r2SCAN+rVV10 predicts that the ligand transfer O* + SO2Cl2 → O-SO2Cl* + Cl*, which hands Cl to a top W atom (originally bonded to 5 O) on bare m-WO3(001) surface (surface area of 1.08 nm² per cell) has an interatomic Cl-W distance in the activated complex (bond made by the reaction) of 2.61 angstrom, an interatomic S-O distance in the activated complex (bond made by the reaction) of 1.93 angstrom, an interatomic S-Cl distance in the activated complex (bond cleaved by the reaction) of 2.78 angstrom and a lower bound on the imaginary frequency of the first-order saddle point of 184 1/cm.